DFT results

r²SCAN predicts that SbAs [P2/m] has a bulk modulus of 29 GPa.

r²SCAN gives FeCoSi2 [P2_1] a bulk modulus of 233 GPa.

r²SCAN predicts that CoRu [Pmma] has a bulk modulus of 249 GPa.

r2SCAN+D4 predicts that W26S53 [P1] has a bulk modulus of 50 GPa.